Task: estimate the r2SCAN result for neutral interstitial H (Hᵢ) in Cd₅HgS₅Se (No. 157) (36-atom supercell, elemental reference states).
Answer: energy of formation 1.40 eV

Task: estimate the PBE+D3(BJ) result for chalcopyrite AgGaS2 (I-42d).
Answer: calculated width of the largest electronic gap close to E_F 0.848 eV and calculated energy gap between occupied and unoccupied states 0.848 eV
Experiment gives it a band gap of 2.56 eV.

Q: What does PET-OMat-S+D3(BJ) (machine-learned potential) give for a two-dimensional structure of WS₂ (tungsten(IV) sulfide) (No. 194) (1 monolayer)?
A: The cleavage energy is 0.53 J/m^2.

Q: What does PBE give for a neutral P antisite on the Cr site (P_Cr) in WCr₂P₃ (No. 187) (24-atom simulation cell)?
A: The density of states N(E) averaged over approximately E_F ± 0.4 eV is 0.561 states/eV per atom.